Computed values

[DFT-r2SCAN] yttrium lutetium oxide (YLuO3) (R-3), substitutional Sr impurity at the Y site, 1 in 6: cell parameter a = 5.725 Å, unit-cell parameter c = 15.09 Å, ⟨d⟩ from the doped site to its 6 NNs = 2.510 Å, ΔV/V (per-atom volumes) = 1.517 %
[DFT-PBEsol] UAu2Al2 intermetallic (Cmme) (remark: not the ground state): cell parameter a = 5.996 Å, unit cell dimension b = 6.066 Å, unit-cell parameter c = 10.49 Å, ρ_calc = 11.94 g/cc, mean nearest-neighbor separation = 2.642 Å, minimum nearest-neighbour distance = 2.440 Å